DFT results

Calculations on trigonal ordered Al0.5Ga0.5N (space group No. 156) with LDA yield an elastic Debye temperature of 739.0 K. With RPBE, we obtain for tetragonal BaCa2PbSe (space group No. 123) an energy of formation of -0.85 eV/atom. Calculations on rhombohedral C4GeSi3Sn2 (space group No. 160) with rev-vdW-DF2 yield a lattice constant a of 3.186 Å, a lattice constant c of 50.61 Å, a density of 4.952 g/cm³ and a mean distance to the nearest neighbour of 2.024 Å. Calculations on rhombohedral RuSi4Ti (space group No. 166) with PBEsol yield a density of states within about 0.2 eV of the Fermi level of 0.382 states/eV per atom. With PBE, we obtain for Sr2HfRuO6 (space group I4/m) (+2% biaxial strain in the (100) plane, other dimensions held) a net moment of 0.20 μB/atom. With PBEsol, we obtain for a two-dimensional crystal of SSeZr (remark: doubtful) an ionization energy of 5.81 eV. With LDA, we obtain for orthorhombic Fe2NNi2 (space group No. 65) a net moment of 0.89 μB/atom. With PBE+D3(BJ), we obtain for hexagonal GaSSeTl (space group No. 187) (+1% uniaxial deformation along [1-100]) an energy relative to the unstrained cell of 0.453 meV/atom and a uniaxial stress, positive in tension of 0.617 GPa.